DFT results

When CTe₂ (P4₂/mnm) (pressure: 1.5 GPa) is calculated with PBEsol+D3(BJ), the volume per atom is 26.1 Å^3/atom. When ordered Y₂Hf₁.₅Zr₁.₅O₉ (Cm) is calculated with DFT (r2SCAN), the volume per atom is 14.1 Å^3/atom.